amorphous HfO$_2$ with a surface fluorine density of 6.7 nm⁻², surface Hf atom (bonded to 3 O and 3 F, and to O of the adsorbate; 2.7 Å below the adsorbate-free surface's top heavy atom) beside intact adsorbed CO2, surface coverage 0.84 nm⁻² | r2SCAN+rVV10 (remark: one small patch, and a learned potential made the glass; the surface is metastable, as it has a lower form; a bond of the surface opens) | minimum Hf–O bond length 1.94 Å | length of the longest hafnium–oxygen bond 2.03 Å | minimum Hf–F bond length 2.19 Å | length of the longest hafnium–fluorine bond 2.24 Å | Hf–O bond length to the adsorbate 2.37 Å